Calculated properties

formula  space group  system  functional  remark  result
tetragonal BeCd4Se4S  I-4  -  PET-OMAD-S+D3(BJ) (machine-learned potential)  -  Debye temperature from elastic constants 216.7 K
zinc-blende GaN  F-43m  Cr substituting for Ga, x_Cr = 12.5%  PBEsol+SOC  -  net spin magnetisation per cell 2.984 μ_B; largest local spin magnetic moment μ_spin 2.654 μ_B; maximum absolute m_orb over all atomic sites 0.038 μ_B
MnRh2Al3  P4/mmm  -  PBEsol  without LO-TO splitting  highest-frequency Γ mode without LO–TO splitting 409 cm^-1
BaZnS2  P42/m  -  MACE-MPA-0 (machine-learned potential)  -  enthalpy of formation -1.35 eV per atom
RbBaHgBi  F-43m  (110) surface, 5.9 Å film  PBEsol  -  theoretical E_gap 0.84 eV
UFe8Al4  C2/m  neutral Al-on-Fe antisite (site 1 of 2), 26-atom cell, from the pure elements  r2SCAN  doubtful: it includes the strain energy of another functional's geometry  defect formation energy -0.22 eV
tetragonal Ba2HfS2Se2 (100) surface  I4/mmm  7.4 Å slab  PBEsol  -  theoretical smallest direct gap 0.991 eV
tetragonal intermetallic AuCu2 (110) surface  I4/mmm  6.5 Å slab  r2SCAN  -  electron work function 4.88 eV